First-principles data

| Formula | Symmetry | Case | Theory | Result |
|---|---|---|---|---|
| AsPS3 | C2/m, monoclinic | - | HSE06@PBE | theoretical E_g (direct) 1.280 eV |
| AlBN2 | Cm | - | PBEsol | atomic volume 9.0 Å3/atom |
| ordered Ta0.5Nb0.5Ru | P4/mmm, tetragonal | - | r2SCAN | theoretical band-gap energy 0.00 eV |
| In2NP | R3m | - | PBE | mass density 5.428 g/cc; average nearest-neighbor distance 2.296 angstrom; a-axis length 3.878 angstrom; unit-cell parameter c 19.36 angstrom; avg. NN distance at the P site (4 neighbors) 2.508 angstrom |
| AuScGa2 | Fm-3m, cubic | - | PBE | ΔE_f -0.40 eV per atom |
| CuGa2Al3O8 | Cm | - | SevenNet-l3i5 (machine-learned potential) | lowest zone-centre optic mode frequency (negative when imaginary) -42.55 cm-1 |
| OsRuAs4 | P2/m, monoclinic | -0.75% uniaxial strain along [001] | PBE | longest As bond length in the first coordination shell 2.515 angstrom; mean transverse strain ε_trans 0.138 % |
| Y2InN3 | I4/mmm | - | LDA | ΔE_f -1.44 eV per atom |